DFT results

When cubic SnCdPt (space group F-43m, #216) is calculated with r2SCAN+rVV10, the total solar absorptance of a smooth, flat surface is 25 % and the plasma frequency anisotropy ω_p,mid/ω_p,max along the principal axes is 1.
When tetragonal Bi7PdNa8Sb2 (space group P4/mmm, #123) is calculated with r2SCAN+rVV10, the total solar absorptance of a smooth, flat surface is 31 %, the plasmonic quality factor −ε_1/ε_2 at 633 nm is 1.91, the R(633 nm) is 65 %, the light transmittance τ_v of a layer of thickness 10 nm under daylight illumination is 57 % and the difference in %R between polarizations (λ = 633 nm) is 66 points.